Computed values

the rhombohedral Sn₅STe₄ (112̄0) surface (R3̄m, rhombohedral) (4.4-Å-thick slab) was studied in HSE06, where its calculated band-gap energy equals 1.37 eV. Within HSE06, a neutral vacancy on the Cr sublattice (site 1 of 2) in tetragonal SrCaCr₂O₈ (I4̄m2, tetragonal) (36-atom simulation cell) is found to have a mean radial displacement of the defect's first coordination shell (positive outward) of -0.367 angstrom and a maximum host-atom displacement of 0.380 angstrom. Within r2SCAN+rVV10, N at the O position (3-fold site) in rhombohedral MgRh₂BiO₆ (R3, rhombohedral) (substitution level 1/24) is found to have a ΔE_sub of 3.07 eV. Cl at the S position in a sheet of Ta₂S (substitution level 1/8) was studied in PBEsol, where its calculated energy separation between the highest filled and lowest empty states equals 0.000 eV. Within r2SCAN, the cubic TlAt (0 0 1) surface (Fm3̄m, cubic) (10.5-Å-thick slab) is found to have a calculated band-gap energy of 2.29 eV. Within HSE06, the tetragonal TaRuO₄ (1 1 0) surface (I4₁md, tetragonal) (4.8-Å-thick slab) is found to have an electron affinity χ of 5.47 eV. Within HSE06, the (0001) surface of Li2ZnSi (P63/mmc) (8.1 Å film) is found to have a work function φ of 2.28 eV. W at the In position in InN (substitution level 1/18) was studied in PBEsol, where its ΔE_sub equals 0.67 eV. Ni at the Li position (site 2 of 2) in orthorhombic Cs₂Li₃GaO₄ (Ibam, orthorhombic) (substitution level 1/12) was studied in r2SCAN+rVV10, where its total spin moment per cell equals 1 μ_B and its highest spin moment of any atom equals 0.935 μ_B. A neutral Rh antisite on the Ge site (site 4 of 4) in monoclinic Rh₃IrGe₄ (Pm, monoclinic) (relative to the pure elements, supercell of 32 atoms) was studied in HSE06 (remark: doubtful: it includes the strain energy of another functional's geometry), where its formation enthalpy equals 2.94 eV. monoclinic ZnCdGaNO₂ (P2₁, monoclinic) was studied in PBEsol, where its hole effective mass m_h* harmonically averaged over directions equals 0.999 m₀ and its ΔE_mix vs. Cmc21 Zn₂GaNO₂ and Cmc21 Cd₂GaNO₂ equals 0.597 meV/atom. Within HSE06, the trigonal ScCuSe₂ (112̄0) surface (P3m1, trigonal) (7.8-Å-thick slab) is found to have an electron affinity χ of 3.41 eV. hexagonal Mg₂NiSi (P6₃/mmc, hexagonal) was studied in LDA, where its density of states within about 0.4 eV of the Fermi energy equals 0.303 states/eV per atom. Within r2SCAN, the orthorhombic VBiO₃ (1 0 0) surface (Pnma, orthorhombic) (8.4-Å-thick slab) is found to have a surface energy per unit area of 0.97 J m⁻². Within HSE06, a neutral vacancy on the Ta sublattice (site 2 of 3) in orthorhombic Ta₅Nb₆Pd (Immm, orthorhombic) (24-atom simulation cell) is found to have a density of states within about 0.4 eV of the Fermi energy of 0.829 states/eV per atom. The (110) surface of TiTa2Te4 (C2/m) (10.4 Å film) was studied in optPBE-vdW, where its magnetization M equals 0.11 Bohr magnetons per atom. Pb10TeSSe8 (P-1) was studied in PBEsol, where its formation energy equals -0.52 eV per atom. monoclinic WMo₄S₁₀ (Cm, monoclinic) was studied in r2SCAN+D3(BJ) (remark: doubtful), where its effective mass of electrons equals 0.67 m₀. Within PBEsol, GaB4As5 (Imm2) is found to have a formation energy of 0.02 eV per atom. A sheet of YGaI4 (C2/m) (2 layers) was studied in rVV10, where its electron affinity χ equals 4.16 eV. Ag2Ga (P-62m) was studied in HSE06, where its volume per atom equals 17.1 Å³ per atom. Sn at the Ge position in monoclinic SrGeP₂O₈ (C2/m, monoclinic) (substitution level 1/4) was studied in HSE06 (remark: doubtful: it includes the strain energy of another functional's geometry), where its ΔE_sub equals 0.01 eV. Within PBEsol, monoclinic Nb₅Al (C2/m, monoclinic) is found to have a density of states within about 0.4 eV of the Fermi energy of 0.929 states/eV per atom. A sheet of ScHCl (R-3m) (1 layer) was studied in HSE06+D3(BJ), where its calculated band-gap energy equals 0.00 eV. Te2AsPS (C2/m) was studied in PET-OMAD-S+D3(BJ) (machine-learned potential), where its G_VRH equals 26.77 GPa, its modulus of elasticity (Hill average) equals 68.90 GPa, its frequency of the highest optical mode at Γ in the computed cell equals 284.7 cm-1 and its ν_H equals 0.287. MgBiO3 (R-3) was studied in LDA, where its effective mass of electrons equals 0.73 m₀. Within r2SCAN+rVV10, a sheet of ZrSnTe4 (Cmc21) (2 layers) is found to have an IP of 4.71 eV. Within PBEsol, monoclinic La₄Zn₄AlIn₃ (Pm, monoclinic) is found to have a formation energy of -0.46 eV per atom. Within r2SCAN, the (001) surface of ScZr2Fe (Pnma) (8.5 Å film) is found to have a calculated band-gap energy of 0.00 eV. Rh on a lattice site in fcc Co (substitution level 1/27) was studied in PBEsol+DMFT, where its largest local d moment surviving at long times in the paramagnet equals 0.706 μ_B and its largest instantaneous d-electron local moment equals 1.607 μ_B. Within PET-MAD-S 1.6 (machine-learned potential), Pt at the Ru position in L12 NbRu₃ (substitution level 1/24) is found to have a ΔE_sub of -1.21 eV. monoclinic Ba₂EuCu₆Al₃ (C2/m, monoclinic) was studied in HISS, where its calculated band-gap energy equals 0.00 eV.